Y2Rh3IrGe4 [P-4m2] | r2SCAN | average Bader volume of Y 15.4 Å^3 | average Bader volume of Rh 18.6 Å^3 | average Bader volume of Ir 21.2 Å^3 | average Bader volume of Ge 16.6 Å^3
hexagonal Ca3PtIn5 [#189] | r2SCAN | average Bader volume of Ca 14.8 Å^3 | average Bader volume of Pt 28.1 Å^3 | average Bader volume of In 30.8 Å^3
orthorhombic Y3Mg [#71] | r2SCAN | average Bader volume of Y 27.3 Å^3 | average Bader volume of Mg 35.1 Å^3
orthorhombic Sr2Ir2Zn [#71] | r2SCAN | average Bader volume of Sr 19.1 Å^3 | average Bader volume of Ir 28.5 Å^3 | average Bader volume of Zn 18.7 Å^3
monoclinic Cs3BiSc2Te6 [#12] | r²SCAN+rVV10 | average Bader volume of Cs 39.3 Å^3 | average Bader volume of Bi 26.4 Å^3 | average Bader volume of Sc 12.3 Å^3 | average Bader volume of Te 46.2 Å^3
CsLi2TlBr6 [P1] | r²SCAN+rVV10 | average Bader volume of Cs 39.1 Å^3 | average Bader volume of Li 4.0 Å^3 | average Bader volume of Tl 19.6 Å^3 | average Bader volume of Br 39.0 Å^3
rhombohedral ScZr4Se8 [#166] | r2SCAN | average Bader volume of Sc 11.0 Å^3 | average Bader volume of Zr 13.9 Å^3 | average Bader volume of Se 31.0 Å^3
rhombohedral Hf2WCr3 [#166] | r2SCAN | average Bader volume of Hf 14.3 Å^3 | average Bader volume of W 21.8 Å^3 | average Bader volume of Cr 14.6 Å^3
Au13Ga5 [Pm] | r2SCAN | average Bader volume of Au 18.8 Å^3 | average Bader volume of Ga 12.5 Å^3
monoclinic Rb2Mg3SnAs4 [#8] | r²SCAN+rVV10 | average Bader volume of Rb 29.2 Å^3 | average Bader volume of Mg 7.2 Å^3 | average Bader volume of Sn 25.7 Å^3 | average Bader volume of As 44.1 Å^3
rhombohedral ZnZr(SO4)3 [#161] | r2SCAN | average Bader volume of Zn 8.3 Å^3 | average Bader volume of Zr 10.2 Å^3 | average Bader volume of S 3.5 Å^3 | average Bader volume of O 16.3 Å^3
C2H6MnO6P2 [P-1] | r²SCAN+rVV10 | average Bader volume of Mn 10.3 Å^3 | average Bader volume of H 4.5 Å^3 | average Bader volume of C 10.3 Å^3 | average Bader volume of P 3.4 Å^3 | average Bader volume of O 15.8 Å^3
LaNiAl4 [Cmcm] | r2SCAN | average Bader volume of La 21.9 Å^3 | average Bader volume of Ni 27.2 Å^3 | average Bader volume of Al 15.2 Å^3
TmAl3C3 [P63/mmc] | r2SCAN | average Bader volume of Tm 12.8 Å^3 | average Bader volume of Al 4.4 Å^3 | average Bader volume of C 19.8 Å^3
cubic Sc6Rh7Al16 [#225] | r2SCAN | average Bader volume of Sc 13.0 Å^3 | average Bader volume of Rh 34.0 Å^3 | average Bader volume of Al 9.3 Å^3
Ti4CBi2N [P-3m1] | r2SCAN | average Bader volume of Ti 10.2 Å^3 | average Bader volume of C 14.8 Å^3 | average Bader volume of Bi 28.3 Å^3 | average Bader volume of N 12.8 Å^3
tetragonal CaAu2SnGe [#129] | r2SCAN | average Bader volume of Ca 15.0 Å^3 | average Bader volume of Au 26.7 Å^3 | average Bader volume of Sn 23.9 Å^3 | average Bader volume of Ge 18.8 Å^3
triclinic C15H14N4O4 [#2] | r²SCAN+rVV10 | average Bader volume of C 10.0 Å^3 | average Bader volume of H 5.9 Å^3 | average Bader volume of O 16.5 Å^3 | average Bader volume of N 10.0 Å^3
orthorhombic NpCo2GeC [#63] | r2SCAN | average Bader volume of Np 18.3 Å^3 | average Bader volume of Co 12.1 Å^3 | average Bader volume of Ge 15.6 Å^3 | average Bader volume of C 10.9 Å^3
orthorhombic CsTmSiS4 [#19] | r²SCAN+rVV10 | average Bader volume of Cs 37.9 Å^3 | average Bader volume of Tm 14.6 Å^3 | average Bader volume of Si 5.3 Å^3 | average Bader volume of S 30.9 Å^3
AgCd2GaSe4 [Pm] | r²SCAN+rVV10 | average Bader volume of Ag 23.0 Å^3 | average Bader volume of Cd 22.3 Å^3 | average Bader volume of Ga 15.8 Å^3 | average Bader volume of Se 32.7 Å^3
monoclinic Y3Zr2TaN6 [#12] | r2SCAN | average Bader volume of Y 12.8 Å^3 | average Bader volume of Zr 11.5 Å^3 | average Bader volume of Ta 11.6 Å^3 | average Bader volume of N 13.4 Å^3
tetragonal Hf2AgAu3 [#99] | r2SCAN | average Bader volume of Hf 13.6 Å^3 | average Bader volume of Ag 18.5 Å^3 | average Bader volume of Au 21.5 Å^3
hexagonal BaPdSb [#187] | r²SCAN+rVV10 | average Bader volume of Ba 28.0 Å^3 | average Bader volume of Pd 27.3 Å^3 | average Bader volume of Sb 33.6 Å^3